First-principles data

Ca$_2$Rh$_6$GaSnGe$_2$ (P$\bar{6}$m2, hexagonal) was studied in OFR2 (remark: doubtful: it includes the strain energy of another functional's geometry), where its E$_{mix}$ (ref. CaRh$_3$GaGe and CaRh$_3$SnGe, both P$\bar{6}$m2) equals 8.543 meV/atom.